DFT results

Q: What does r2SCAN ΔSCF on r2SCAN+rVV10 geometries give for a surface Al atom (bonded to 3 O, and to I of the adsorbate; 0.2 Å above the adsorbate-free surface's top heavy atom) beside intact adsorbed HI on Al2O3(0001) (α phase, clean surface) (adsorbate coverage of 0.73 per nm²) (remark: its lab check passed, but had no case like this; its calibration, in a metal, may not carry over; at best metastable, as a reacted form is lower)?
A: The Al 2p3/2 core-level binding energy (CLBE, from the surface's pre-adsorption vacuum level, aligned to one measured peak) is 78.68 eV.

Q: What does HSE06-D3(BJ) give for the band of the bend of OH bonded to two Hf (the highest in wavenumber of 3 such; 4 modes per cell) on hydroxylated monoclinic HfO2(001), with 7.6 bridging OH per nm² (1.1 nm² cell) (remark: not checked against measurements)?
A: The infrared band strength per cell for out-of-plane polarisation is 5.5 km/mol.

Q: What does r2SCAN-D4//ωB97X-D3(BJ) give for the product complex of the gas-phase abstraction Ru(acac)3 + OH → Ru(CH3C(O)CHC(CH2)O)(acac)2 + H2O (triplet; acac: acetylacetonate) (remark: not checked against measurements)?
A: The enthalpy at 298 K with respect to the infinitely separated reactants is -152.6 kJ/mol.

Task: estimate the r2SCAN with semicore states result for an O atom (bonded to 2 In and 1 Ga at 1.89 to 2.19 Å) in amorphous mixed oxide of indium, gallium and zinc in the atomic proportions 2:3:1 (quenched, defect-free, sample ID 6) (remark: such values missed their lab check; a learned potential made the glass).
Answer: NQCC C_Q for ¹⁷O -3.56 MHz

Task: estimate the RPBE result for Bi_Ge–S_Ge in Ge-I (at the measured lattice, charge -1, Cs symmetry, local vibrational mode: the highest of 2, an asymmetric Ge-S-Ge stretch).
Answer: harmonic mode frequency ω (64-site supercell, Brillouin zone sampled at one point) 365 cm⁻¹

Q: What does r2SCAN+rVV10 give for the reaction O-H* + BCl3 + MeNH2 → O-BCl2* + MeNH2·HCl (first ligand exchange) on α-cristobalite SiO2(101) slab with 4.9 single Si–OH groups per square nanometer of surface (calculated in a cell of 1.63 square nanometers) (remark: this method missed its lab check on barriers; a barrierless path may exist; a higher saddle may lie on the way; the saddle covers only a later part of the step; the saddle covers only part of the step)?
A: The transition-state energy relative to the adsorbed products is 0.13 eV.

Q: What does HSE06 on r2SCAN geometries give for an In atom (neighbours O at 2.09, 2.12, 2.18 and 2.21 Å; H at 1.81 Å; nearest metal Ga at 3.20 Å; 1.81 Å from the defect) at an O vacancy holding two H (charge 0; as two H on metals; the missing O was bonded to 2 In and 2 Ga; nearest metals In at 1.9 Å, Ga at 2.1 Å, In at 2.1 Å, Ga at 2.9 Å and Ga at 3.4 Å) in amorphous oxide of In and Ga in the atomic ratio 2:1 (remark: such values missed their lab check, which had only other elements; a learned potential made the glass; includes a lasting rearrangement of the glass)?
A: The QCC C_Q for In-115 is -171 MHz and the quadrupolar asymmetry is 0.52.

Q: What does transition-state theory on rev-vdW-DF2//r2SCAN+rVV10 give for the reaction BH3 → BH2* + H* (dissociative adsorption) on bare Cu(111) facet (cell cross-section 0.88 nm² parallel to the surface) (remark: r2SCAN+rVV10 missed its lab check on barriers)?
A: The common logarithm of the rate constant in s⁻¹ for the adsorbed reactant to cross the barrier at 100 °C is 6.0, the common logarithm of the rate constant in s⁻¹ for the adsorbed reactant to cross the barrier at 200 °C is 7.6, the common logarithm of the rate constant in s⁻¹ for the adsorbed reactant to cross the barrier at 300 °C is 8.6 and the common logarithm of the rate constant in s⁻¹ for the adsorbed reactant to cross the barrier at 400 °C is 9.3.

Q: What does LAK on r2SCAN geometries give for an In atom (bonded to 6 O at 2.12 to 2.26 Å) in amorphous In2O3 (quenched, defect-free, sample ID 6) (remark: such values missed their lab check, which had only other elements; a learned potential made the glass)?
A: The QCC C_Q for In-115 is 168 MHz.

Q: What does rev-vdW-DF2 give for the dissociation of adsorbed SiH3CH3 into adsorbed CH3 and SiH3 on the Co/Si-terminated CoSi(100) surface bearing 1.9 cyclopentadienyl (Cp) per nm² (1.56 nm² of surface per periodic cell) (remark: this method missed its lab check on clean surfaces' barriers)?
A: The reverse activation barrier from the separately adsorbed products is 1.14 eV and the E_TS relative to the gas-phase reactant is -0.16 eV.

Task: estimate the harmonic transition-state theory on r2SCAN+rVV10//rev-vdW-DF2 result for (CH3)2NNH2(ads) → CH3N(CH2)NH2(ads) + H(ads) on Ru(0001) at a NH precoverage of 9.8 nm⁻² (1.02 nm² of surface per periodic cell) (remark: the same calculation in rev-vdW-DF2 missed its lab check on clean surfaces' barriers; the layer rearranges into a higher form than its reference, and a lower one may exist; may be too fast, as any rise to the separated fragments isn't counted).
Answer: log10(k_1/s⁻¹), forward step, T = 200 °C 3.7, log10(k_1/s⁻¹), forward step, T = 300 °C 5.0, log10(k_1/s⁻¹), forward step, T = 400 °C 5.9 and decadic logarithm of the reactive sticking coefficient at 300 °C in the absence of blocking by the layer -5.3

Q: What does r2SCAN with a full core hole give for the mean spectrum of 8 random O atoms in amorphous In-Zn oxide (In:Zn = 2:1) (defect-free, quenched sample 4, 1 eV broadening, energy scale calibrated to ZnO's measured peak) (remark: not checked against measurements; a learned potential made the glass)?
A: The O K-edge XAS peak cross-section (1st of 2 peaks) is 1.04 Mb and the O K-edge absorption cross section at the 2nd of 2 peaks is 0.73 Mb.

Q: What does r2SCAN give for C_O–Ga_i in monoclinic Ga2O3 (charge +3, at a 3-fold site of O, C1 symmetry, atom: the defect's C, with 1 O and 3 Ga as neighbours)?
A: The highest single-atom vibrational wavenumber with all other atoms frozen is 841 cm⁻¹, the second-highest vibrational wavenumber from the single-atom partial Hessian (all other atoms frozen) is 708 cm⁻¹ and the lowest principal Einstein frequency of the atom with the rest of the lattice held fixed is 650 cm⁻¹.

Q: What does rev-vdW-DF2 give for the band of the Si-Cl stretch of Cl bonded to Si (one mode per cell) at the reacting site after the step SiH3Cl(g) → SiH2Cl* + H* (at neighbouring atoms of two dimers in one row (bare Si and bare Ge)) on clean Si(001)-2×1 (2.4 nm² cell) (remark: not checked against measurements; the product may have lower forms)?
A: The infrared band strength per cell for out-of-plane polarisation is 14 km/mol.

Q: What does rev-vdW-DF2 give for the reaction Mo(acac)3* → Mo(acac)2* + acac* on Mo(110) precovered with 8.0 CO per nm² (1.75 nm² cell, acac: acetylacetonate) (remark: a lower path may have been missed)?
A: The TS Mo···O distance (bond cleavage) is 2.75 Å, the absolute value of the transition-state imaginary frequency, frozen slab is 103 cm⁻¹, the Bader charge on the adsorbate in the transition state (net) is -0.77 e and the zero-point energy correction to the forward activation energy is -0.04 eV.

Task: estimate the HSE06-D3(BJ)//r2SCAN+rVV10 result for the ligand transfer Cl* + Si(CH3)3(NMe2) → NMe2* + SiCl(CH3)3, which hands NMe2 to a top Cu atom (originally bonded to 3 Cl) on CuCl(110) (simulation cell with a 1.60 nm² cross-section parallel to the surface) (remark: not checked against measurements; other bonds change too; the product has a lower form; the whole slab distorted, so it may not be the real surface).
Answer: reaction energy ΔE = E(separated products) − E(separated reactants) 2.50 eV and energy of the desorbed gaseous product relative to its adsorbed state 1.18 eV